Calculated properties

Within r²SCAN+rVV10, ZnAu3Ba2Sb4 (P-4m2, #115) is found to have a real dielectric function ε_1(633 nm) of 3.5 and an imaginary dielectric function ε_2(633 nm) of 15.

Ga5PtIrLa (Imm2, #44) was studied in r²SCAN, where its absorptive part of the interband relative permittivity at 0.5 eV equals 38, its absorptive part of the interband relative permittivity at 0.75 eV equals 40, its absorptive part of the interband relative permittivity at 1 eV equals 36, its absorptive part of the interband relative permittivity at 1.25 eV equals 29, its absorptive part of the interband relative permittivity at 1.5 eV equals 24 and its absorptive part of the interband relative permittivity at 2 eV equals 21.

Ba3Si2N4 (Imma) was studied in r²SCAN, where its volume equals 19.4 Å3/atom.

Within r²SCAN, Zn3IrCa4 (Pmm2, #25) is found to have an average Ca Bader charge of 1.31 e, an average Ir Bader charge of -2.06 e and an average Zn Bader charge of -1.07 e.

thorium(IV) phosphide (Th3P4) (I-43d, #220) was studied in r²SCAN, where its zz component of the Th electric-field-gradient tensor in its principal axis system equals 3.03 ×10²¹ V/m², its EFG asymmetry parameter η at the Th site equals 0.00, its Th quadrupolar coupling constant C_Q (absolute value) equals 228 MHz, its highest ν_NQR(Th) equals 68.3 MHz, its zz component of the P electric-field-gradient tensor in its principal axis system equals -0.40 ×10²¹ V/m² and its EFG asymmetry parameter η at the P site equals 0.00.

Within r²SCAN, YbAu (Pm-3m) is found to have a real dielectric function ε_1(633 nm) of -6.6 and an imaginary dielectric function ε_2(633 nm) of 5.5.

Within r²SCAN, CdPdLa (P-62m, #189) is found to have a modulus of elasticity in shear of 24.3 GPa, a Young's modulus of 65.8 GPa, a Poisson ratio of 0.36, a ρ of 8.28 g cm⁻³, a K of 76.0 GPa and an elastic anisotropy (universal index) of 0.28.

Within r²SCAN, InAgZr (P-6m2, #187) is found to have a real dielectric function ε_1(633 nm) of -1.0 and an imaginary dielectric function ε_2(633 nm) of 19.